Computed values

Na3Ce2YS6 (C2/m, #12)
functional: r²SCAN
m_h* along a: 31 m₀
m*_h,b: 31 m₀

C7H12ClNO6 (P-1, #2)
functional: r2SCAN+rVV10
principal EFG component V_zz at the N site: 2.70 ×10²¹ V/m²
(V_xx − V_yy)/V_zz at the N site: 0.28
N quadrupolar coupling constant C_Q (absolute value): 1.34 MHz
highest nuclear quadrupole resonance frequency of nitrogen: 1.09 MHz
principal EFG component V_zz at the Cl site: -4.43 ×10²¹ V/m²
(V_xx − V_yy)/V_zz at the Cl site: 0.60

TiAs2-type hafnium diantimonide
functional: r²SCAN
D(E_F): 0.16 per eV per atom

Ti5Ge4 (Pnma)
functional: r²SCAN
shear modulus: 86.3 GPa
Young's modulus E: 214 GPa
Poisson's ratio: 0.24
volumetric mass density: 6.12 g/cm³
bulk modulus: 138 GPa
universal anisotropy: 0.08

C22H13F (P21, #4)
functional: r2SCAN+rVV10
number of electrons in occupied 2p states per C atom: 2.8
occupied C 2p band centre relative to the VBM: -5.03 eV
number of electrons in occupied 1s states per H atom: 0.7
occupied H 1s band centre relative to the VBM: -6.08 eV
number of electrons in occupied 2p states per F atom: 5.2
occupied F 2p band centre relative to the VBM: -6.44 eV

In2SnSiP4 (Fmm2)
functional: r²SCAN
ω_p: 1.55 eV
√⟨v_F²⟩: 6.03 ×10⁵ m/s
ρλ: 128 ×10⁻¹⁶ Ω m²
smallest intraband plasma frequency: 0.99 eV
ω_p,max: 2.16 eV
resistivity–mean free path product along the best axis: 71.6 ×10⁻¹⁶ Ω m²

La2NCl3 (Ibam)
functional: HSE06
computed band gap: 4.47 eV

Ca2AgGa5 (Cmcm, #63)
functional: r²SCAN
principal EFG component V_zz at the Ag site: 11.8 ×10²¹ V/m²
(V_xx − V_yy)/V_zz at the Ag site: 0.06

LaAu4Zn6 (P-6m2, #187)
functional: r²SCAN
remark: metallic, and in good metals electrons carry most of the heat
ratio of bulk to shear moduli (K/G): 5.26
longitudinal acoustic velocity: 3.45 km s⁻¹
transverse sound velocity: 1.34 km s⁻¹
average sound velocity: 1.52 km s⁻¹
Debye temperature (Θ_D): 173 K
amorphous limit of the lattice thermal conductivity: 0.50 W/m-K

PdPtCu4 (Cmcm, #63)
functional: r²SCAN
average Bader volume per Pd atom: 15.2 Å3
average Bader volume per Pt atom: 17.6 Å3
average Bader volume per Cu atom: 10.9 Å3

BaSr2AsN (P4/mmm, #123)
functional: r2SCAN+rVV10
reflectance (λ = 450 nm): 31 %
reflectance (λ = 550 nm): 30 %
reflectance (λ = 633 nm): 30 %
reflectance (λ = 650 nm): 30 %

La2NiAuC (P4/mmm)
functional: r²SCAN
reflectance (λ = 450 nm): 47 %
reflectance (λ = 550 nm): 54 %
reflectance (λ = 633 nm): 52 %
reflectance (λ = 650 nm): 51 %